Simulation summary

formula; case; method; d_avg of the bonds involved in the stretching mode [Å]
Q³ α-cristobalite SiO2(101) surface (4.9 SiOH nm⁻²); "band of the Si-O stretch of OH bonded to Si (mixed with the bend of OH bonded to Si; motion of the slab's own bonds; the lower in wavenumber of 2 such; one mode per cell) at the reacting site before the step O-MoOCl3* + H → O-MoOCl2* + HCl (earlier: MoOCl4 binds at O-H and loses Cl as HCl), computational cell 1.6 nm² in area"; PBEsol; 1.643